Simulation summary

Within PBEsol (partly with r2SCAN force constants) + T-matrix and Boltzmann transport, a Ti dopant on a Si site (TiSi) in β-carborundum (neutral, 1e20 defects/cm³, 300 K, relaxation-time approximation) (remark: the same calculation in r2SCAN missed its lab check; may not be converged in the phonon mesh; from a small supercell, whose images affect the defect strongly) is found to have a frequency below which phonons contribute 50% of κL of 3.4 THz and a mean free path below which phonons carry 50% of the heat of 850 nm.